At the r2SCAN level, Rb2CdSe2O6 [R-3m] shows an electron effective mass of 0.66 m_e.
According to PBEsol, Ga5N2As3 [C2] (-2% biaxial strain in the (100) plane) has a lattice constant a of 11.34 Å, a length of lattice vector b of 5.076 Å, a c-axis lattice parameter of 7.962 Å, a theoretical density of 5.919 g/cm^3, an average distance from each atom to its closest neighbor of 2.102 Å and a shortest N nearest-neighbour distance of 1.960 Å.